DFT results

Compound & System & Functional & Remark & Result \\
\hline
TiI4(ads) → TiI3(ads) + I(ads) on Si-terminated C54-phase TiSi2(111) & - & harmonic transition-state theory on optB88-vdW//rev-vdW-DF2 & the same calculation in rev-vdW-DF2 missed its lab check on barriers; the saddle has no imaginary mode on a rigid slab; the saddle is mainly another motion than the bond's breaking & log10 of the forward rate constant in s⁻¹ (200 °C) 12.0; log10 of the forward rate constant in s⁻¹ (300 °C) 12.1; log10 of the forward rate constant in s⁻¹ (400 °C) 12.1; log10 of the backward rate constant in s⁻¹ (300 °C, per site at unit coverages) 6.4; log10 of the reaction probability per collision from the gas (300 °C) 0.0 \\
amorphous multicomponent oxide with In, Ga and Zn cations in a mole ratio of 2:1:1 & O atom (bonded to 3 Ga; 2.74 Å from the defect) at an O vacancy holding two H (charge 0; as two H on metals; the missing O was bonded to 2 Ga and 1 Zn; nearest metals Ga at 1.9 Å, Zn at 1.9 Å, Ga at 2.2 Å, Ga at 2.8 Å and In at 3.6 Å) & LAK on r2SCAN geometries & such values missed their lab check; a learned potential made the glass; includes a lasting rearrangement of the glass & quadrupole coupling C_Q of ¹⁷O 4.79 MHz \\
gas-phase reaction HfH(NMe2)3 → Hf(NMe2)3 + H & - & ωB97M(2)//PBE0-D3(BJ) & not checked against measurements & bond dissociation enthalpy at 298 K 349.1 kJ/mol \\
an extra Y atom in amorphous Si4O5N2 & charge 0, mean over cells' lowest sites & DD-PBE0 on r2SCAN geometries & not checked against measurements; a learned potential made the glass; an electronic state is unsure & solution energy (against a free Y atom) -5.53 eV \\
anatase-phase TiO$_2$ with 2 Y substituted for Ti and 1 O atom removed in a cell of 12 formula units & most stable configuration found, fully relaxed cell, P1 symmetry, ideal anatase axes with a ≤ b & PBEsol on r2SCAN+rVV10 geometries & this method missed its lab check & optical permittivity along a 5.84; optical permittivity along b 5.33; optical permittivity along c 5.36 \\
Hf$_{0.5}$Zr$_{0.5}$O$_2$:Ca (Pca2₁, 3.12% cation-site substitution, 1.56% of O sites vacant for charge balance) & (111) film, +1% biaxial strain, one Zr$_{16}$Hf$_{15}$CaO$_{63}$ SQS & DFT-LDA & not checked against measurements & mean static permittivity (at fixed strain) 23.9; static permittivity normal to the film (at fixed strain) 23.8; mean optical permittivity 5.26; static permittivity along the long axis a (at fixed strain) 20.7; static permittivity along b (at fixed strain) 25.7; static permittivity along the polar axis c (at fixed strain) 25.4 \\
the reaction CH3CH2OH* → CH3CH2O* + H* on Ru(0001) precovered with 1.9 (EtCp) per nm² & 1.59 nm² cell & r2SCAN+rVV10//rev-vdW-DF2 & the same calculation in rev-vdW-DF2 missed its lab check on clean surfaces' barriers; it binds differently on the clean surface; the clean surface's cell may differ in width & energy of the transition state less that on the clean surface, both relative to the gas 0.10 eV \\
additional Cl atom in a-WSi$_2$ & avg. over cells, lowest-energy site occupancy 1/2, equilibrium with Cl$_2$ (ideal gas) & PBEsol on rescaled r2SCAN geometries & not checked against measurements; the glass itself settled at a site, which makes this unsure; a site's energy may be too low, if the glass itself settled; a most stable site has a host atom moved to another place, and a lower one may have been missed; a learned potential made the glass & log10 of the gas pressure in bar (25 °C) 29.1; log10 of the gas pressure in bar (100 °C) 25.1; log10 of the gas pressure in bar (400 °C) 18.0 \\
freestanding (010)-oriented HfO$_2$ thin film 6 cation layers thick, cut from the ferroelectric orthorhombic Pca2_1 phase & polar c axis, 1×2 supercell, clean surfaces & one-shot HSE06 on r2SCAN+rVV10 orbitals and geometries & this method missed its lab check; the k-mesh can miss a band edge & ionisation energy (from the bulk band edge, mean of both faces) 8.61 eV \\
bare (111) face of copper & pentakis(dimethylamido)tantalum adsorbed on a full inhibitor layer of acetylacetone (enol) (bound by Hacac → C5H7O2* + ½ H2; 2.7 per nm²), 1.48 nm² supercell & transition-state theory on r2SCAN+rVV10 & not checked against measurements; with estimated vibrations & log10 of the rate constant of molecular desorption in s⁻¹ (150 °C) 12.8 \\
gaseous TaOF & name: fluorooxotantalum & ωB97X-D3(BJ) & - & Ta-O distance 1.694 Å; Ta-F distance 1.859 Å; F-Ta-O angle 111 degrees \\
gaseous AlH3(OMe2) & name: (dimethyl ether)trihydridoaluminium & ωB97M-V//ωB97X-D3(BJ) & not checked against measurements; the ion is at best metastable & anion vertical detachment energy (the anion is in loosely held pieces) 1.05 eV \\
amorphous Si$_{28}$B$_6$P$_4$O$_{75}$ (BPSG, 3 B : 2 P : 14 Si) & one Xe atom & r2SCAN+rVV10 & not checked against measurements; the glass is a bond-switching model & solution energy at the lowest site (from the free gas, negative if bound, median over 5 cells) -0.13 eV; solution energy at the lowest site with zero-point energy (from the free gas, negative if bound, median over 5 cells) -0.12 eV \\
Si-O bond breaking by acid hydrolysis (H$_3$O⁺, aqueous) in the Si(OH)$_2$F-OSiH$_3$ cluster model of SiO$_2$ & 4 additional explicit H₂O, etchant at 1 mol L⁻¹, associative reaction path & ωB97M-V/C-PCM//B3LYP-D4 & this method missed its lab check; probably too high, as the hydronium must stay beside the bond & Gibbs energy of the fourth transition state relative to the separated reactants (Si-O breaks, 25 °C) 71.3 kJ/mol; Gibbs energy of the product complex relative to the separated reactants (25 °C) 52.4 kJ/mol \\
Ge-I & $\mathrm{Mo_{Ge}}$ center, charge q = 0, 2S = 2, n$_{def}$ = 1×10²⁰ cm⁻³ & PBEsol (partly with r2SCAN force constants) + T-matrix and Boltzmann transport & the same calculation in r2SCAN missed its lab check; leaves out scattering by the defect's spin or reorientation; from a small supercell, whose images affect the defect strongly; the host's gap nearly or wholly closes in this functional & mean phonon-defect scattering rate from the force-constant change alone (0.5 THz) 0.094 ns⁻¹; mean phonon-defect scattering rate from the force-constant change alone (1 THz) 2.0 ns⁻¹; mean phonon-defect scattering rate from the force-constant change alone (1.5 THz) 31 ns⁻¹; mean phonon-defect scattering rate from the force-constant change alone (2 THz) 110 ns⁻¹; mean phonon-defect scattering rate from the force-constant change alone (3 THz) 66 ns⁻¹; mean phonon-defect scattering rate from the force-constant change alone (4 THz) 4.9 ns⁻¹ \\
amorphous Al2O3 with 7.2 OH per nm² & reaction O-H* + Ru(tmm)(CO)3 → O-Ru(CO)3(tmm·H)* (Ru(tmm)(CO)3 = tricarbonyl(trimethylenemethane)ruthenium) at a full inhibitor layer of aniline (bound by aniline + OH* → C6H6N* + H2O; 4.5 per nm²), 1.11 nm² cell & optB88-vdW//r2SCAN+rVV10 & not checked against measurements; from a constrained structure, not a true saddle; one patch of a glass that a learned potential made; the slab has a lower form & transition-state energy (relative to the separated reactants) 8.07 eV; activation barrier (from the adsorbed state) 8.68 eV; shift of the transition-state energy by the inhibitor (inhibited less uninhibited surface, each at its best site) 7.68 eV \\